When the product complex of the gas-phase ligand exchange Cu(dmap)2 + SiH2I2 → Cu(dmap)I + SiH2IOCH(CH2N(CH3)2)(CH3) (doublet; dmap: 1-dimethylamino-2-propoxide) is calculated with ωB97X-D3(BJ), the Si-O distance (bond that the reaction forms) is 1.65 Å and the Si-O Mayer bond order (bond that the reaction forms) is 1.07. When a C atom (in C2H5Zn; bonded to 2 H, C and Zn) of the adsorbed product of the step ZnEt2 → ZnEt* + Et* on clean (111) surface of palladium (surface coverage 0.95 nm⁻²) is calculated with PBEsol ΔSCF on r2SCAN+rVV10 geometries (remark: its lab check passed, but had no case like this; the product may have lower forms), the core-level C 1s binding energy (from the Fermi level, calibrated to one measured line) is 283.01 eV. When one impact of a neutral 50 eV Kr atom on monoclinic-phase HfO2(-111) without adsorbates (impacting along the normal, in-plane distances 0.80 Å from O (1.2 Å below the top) and 1.59 Å from Hf (1.2 Å below the top), at 0 K, when the force on the projectile peaks) is calculated with r2SCAN+rVV10 on r2SCAN geometries (remark: not checked against measurements; one trajectory, not a mean), the potential energy (relative to the slab at rest and the projectile far away) is 19.19 eV. We ran harmonic transition-state theory on RPBE//rev-vdW-DF2 on the reaction Si3H8* → SiH3SiH2SiH2* + H* on Si-terminated IrSi(011) (axes b < a < c) precovered with 2.5 CH2CHCH2 per nm² (supercell area of 1.57 nm²) (remark: it may split as it lands; the saddle has no imaginary mode on a rigid slab; the layer rearranges into a higher form than its reference, and a lower one may exist; the saddle is mainly another motion than the bond's breaking; the reactant is unbound in this method, so this means little) and found that its log10 of the forward rate constant in s⁻¹ (200 °C) is 4.0, its log10 of the forward rate constant in s⁻¹ (300 °C) is 5.5 and its log10 of the forward rate constant in s⁻¹ (400 °C) is 6.5. We ran RPBE//r2SCAN+rVV10 on the reaction AlCl3(CH3CN)* + CH3CN(g) → AlCl3(CH3CN)2* at a top Al atom (originally bonded to 3 O) on bare α-Al2O3(0001) (1.37 nm² cell) (remark: not checked against measurements; a state may be metastable; crowded by its periodic images) and found that its reaction energy of the ligand's uptake is -0.06 eV. We ran r2SCAN+rVV10//rev-vdW-DF2 on Ru(acac)2(CO)2 adsorbed on Al-terminated RuAl(100) (acac: acetylacetonate) (remark: the same calculation in rev-vdW-DF2 missed its lab check) and found that its adsorption energy (negative if bound) is -4.46 eV. When a Cl atom (in Cl2H2O2V; bonded to V; accepting an H bond from O) of the adsorbed product of the step O-VOCl2* + H2O → O-VCl2(OH)2* (earlier: VOCl3 binds at O-H and loses Cl as HCl) on α-cristobalite SiO2(101) surface with 4.9 single silanol groups per nm² (surface coverage 0.61 nm⁻²) is calculated with HSE06 ΔSCF on r2SCAN+rVV10 geometries (remark: its lab check passed, but had no case like this; the product may have lower forms), the core-level Cl 2p3/2 binding energy (from the vacuum level of the adsorbate-free surface, calibrated to one measured line) is 204.22 eV. We ran rev-vdW-DF2 on octafluorocyclobutane adsorbed on bare Ta(110) (non-dissociative adsorption, θ = 0.81 nm⁻²) (remark: the same calculation in r2SCAN+rVV10 missed its lab check) and found that its adsorption energy (negative if bound) is -0.26 eV. We ran G0W0@ωB97X-D3(BJ)//ωB97X-D3(BJ) on gaseous MoOCl(OMe) (name: chloro(methoxo)oxomolybdenum) (remark: not checked against measurements) and found that its binding energy of occupied level 13 (counted from the highest, with levels of like energy grouped) is 16.7 eV, its binding energy of occupied level 14 (counted from the highest, with levels of like energy grouped) is 22.8 eV, its binding energy of occupied level 15 (counted from the highest, with levels of like energy grouped) is 24.2 eV, its binding energy of occupied level 16 (counted from the highest, with levels of like energy grouped) is 28.1 eV and its binding energy of occupied level 17 (counted from the highest, with levels of like energy grouped) is 31.2 eV. We ran r2SCAN+rVV10 on one He atom in GeO2 with an amorphous structure (at one cell's bottleneck, in a ring of 7 Ge and 7 O atoms, centred 1.95 Å from the nearest atom of the undisturbed glass, closest contact He to O 2.32 Å) (remark: not checked against measurements; a learned potential made the glass) and found that its barrier to permeation (highest point of the easiest path through the glass, relative to the free gas) is 0.42 eV, its barrier to diffusion (highest point of the easiest path through the glass, relative to the lowest site) is 0.45 eV and its zero-point correction to the barrier to permeation is 0.05 eV. When the antipolar Pbca phase of Hf0.5Zr0.5O2 with Gd substituted on 12.5% of the cation sites and 3.12% of the O sites vacant for charge compensation (-2% biaxial strain relative to the polar phase's (001) plane, lowest-energy orientation for this phase, one Hf14Zr14Gd4O62 SQS cell) is calculated with r2SCAN+rVV10, the effective coordination number of Gd is 6.7, the mean bond length of Gd is 2.313 Å, the effective coordination number of Hf is 6.6, the mean bond length of Hf is 2.122 Å, the effective coordination number of Zr is 6.6 and the mean bond length of Zr is 2.139 Å. We ran RPBE//rev-vdW-DF2 on the reaction Mo((CH3)3CN)2(N(CH3)2)2(g) + 4 SiH3Cl(g) → MoSi2(s) + (CH3)3CNH2(g) + CH3C(CH2)CH3(g) + 2 CH3NCH2(g) + 2 SiCl2(g) + 13/2 H2(g) + 1/2 N2(g) (remark: this method missed its lab check, putting depositions too far uphill) and found that its electronic reaction energy is 2.62 eV, its reaction free energy with each gas at 1 bar (200 °C) is -3.04 eV, its reaction free energy with each gas at 1 bar (300 °C) is -4.08 eV and its reaction free energy with each gas at 1 bar (400 °C) is -5.14 eV.